First-principles data

[rVV10] krypton (No. 225), 2 GPa: calculated lowest direct band-gap energy E_dir = 6.968 eV; vs lab value: Kr (solid, Fm-3m) at ambient pressure: band gap 11.7 eV (from Wannier series limit, n=2 and 3 lines, optical exciton series)
[r²SCAN] Al4 As3 Ga2 Sb3 (No. 156): calculated lowest direct band-gap energy E_dir = 0.677 eV
[r2SCAN+D4] C6H4ClNO (No. 4), +2% (100) biaxial strain, out-of-plane dimension fixed: calculated lowest direct band-gap energy E_dir = 0.935 eV
[HSE06+D3(BJ)] C18H16S2 (No. 14): calculated lowest direct band-gap energy E_dir = 3.551 eV
[GLLB-SC] Pt1 S4 Sn1 (No. 115): calculated lowest direct band-gap energy E_dir = 2.501 eV
[GW (G0W0 from PBEsol)] Cl1 I2 Na3 (No. 44): calculated lowest direct band-gap energy E_dir = 6.039 eV
[HSE12s] AlO2 (P-1): calculated lowest direct band-gap energy E_dir = 5.671 eV
[HSE06] BeZn3S3Se (Cm): calculated lowest direct band-gap energy E_dir = 3.589 eV
[LDA] C12H12N2Te2 (No. 2): calculated lowest direct band-gap energy E_dir = 1.269 eV
[HSE06] Br3 Cl3 K2 S1 (No. 42): calculated lowest direct band-gap energy E_dir = 2.794 eV, median photon energy of the optical transitions = 5.221 eV
[HSEsol] ordered Hf0.5Zr0.5O2 (No. 6): calculated lowest direct band-gap energy E_dir = 5.535 eV, modulus of rigidity (Hill average) = 99.15 GPa, E_Hill = 263.7 GPa, polycrystalline Poisson's ratio ν (Hill average) = 0.330, polycrystalline longitudinal elastic wave velocity vl = 6.816 km/s, transverse acoustic velocity vT in polycrystalline form = 3.434 km/s
[r2SCANh] Pt2 Se8 Sn1 Zr1 (No. 1), -1% biaxial strain parallel to (001): calculated lowest direct band-gap energy E_dir = 1.544 eV
[HISS] chalcopyrite-type zinc tin antimonide, uniaxially strained by +1.6% along [110]: calculated lowest direct band-gap energy E_dir = 0.801 eV; vs lab value: unstrained ZnSnSb2 (chalcopyrite, I-42d): band gap 0.4 eV
[PBEsol+D3] C5H7N11O6 (No. 2): calculated lowest direct band-gap energy E_dir = 1.665 eV
[r2SCAN50] ruthenocene (C10H10Ru): calculated lowest direct band-gap energy E_dir = 8.440 eV
[HSE06] thortveitite-type indium disilicate, 3 GPa: calculated lowest direct band-gap energy E_dir = 4.953 eV, hole effective mass mh* harmonically averaged over directions = 1.658 mₑ
[HSE06] Hg2Zn2S3Te (Cm): calculated lowest direct band-gap energy E_dir = 0.989 eV, median photon energy of the optical transitions = 5.404 eV
[PBEsol+U] Ba1 O6 Pb1 Ti2 (No. 38): calculated lowest direct band-gap energy E_dir = 2.159 eV
[TASK] silicon tetrabromide (No. 217), 2 GPa: calculated lowest direct band-gap energy E_dir = 5.505 eV
[HSE06@PBE] Cd1 Pb1 S2 (No. 156), fixed PbCdSe2 cell (remark: doubtful: a control may not isolate what it is meant to, or may not be quite as described): calculated lowest direct band-gap energy E_dir = 2.372 eV
[PBEsol] Cs1 Cu1 F6 (No. 148), +1.5% (10-10) biaxial strain, out-of-plane dimension fixed: calculated lowest direct band-gap energy E_dir = 0.721 eV
[ωB97X] F6 In1 Tl1 (No. 148): calculated lowest direct band-gap energy E_dir = 9.674 eV
[r2SCAN+rVV10] Pt1 S8 Sn2 Ti1 (No. 8) (remark: doubtful: the gap is so narrow that the bands may be crossed or inverted): calculated lowest direct band-gap energy E_dir = 0.554 eV
[r2SCANh] Hf2SnS5Se (P3m1), +3% biaxial strain in the (0001) plane, other dimensions held: calculated lowest direct band-gap energy E_dir = 2.323 eV
[PBE0-1/3] Cd4GeSiO8 (P2/m), +0.8% biaxial strain in the (010) plane: calculated lowest direct band-gap energy E_dir = 3.801 eV
[DD-RSH-CAM] anatase titanium dioxide, +1.5% shear, axes [001] and [110]: calculated lowest direct band-gap energy E_dir = 4.950 eV; vs lab value: unstrained TiO2 (anatase, I41/amd): smallest direct gap 3.5 eV
[evGW0@r2SCAN] ordered Ga0.5In0.5As (No. 26): calculated lowest direct band-gap energy E_dir = 0.760 eV; vs lab value: Ga0.5In0.5As (alloy, F-43m): band gap 0.72 eV (polycrystal, 300 K, direct, n = 5e16 to 2.5e18 cm-3, photoconductivity)
[RS-DDH] InAl4Sb4As (I-4): calculated lowest direct band-gap energy E_dir = 1.561 eV
[PBEsol] RaAgSF (P4/nmm), -1.5% uniaxial strain along [001]: calculated lowest direct band-gap energy E_dir = 1.245 eV
[TASK] Pd2 Se3 (No. 63): calculated lowest direct band-gap energy E_dir = 0.497 eV
[HSE03] ordered Na0.75Li0.25GaC (No. 187): calculated lowest direct band-gap energy E_dir = 0.710 eV
[HSE06+D3] carbon ditelluride (No. 64): calculated lowest direct band-gap energy E_dir = 1.693 eV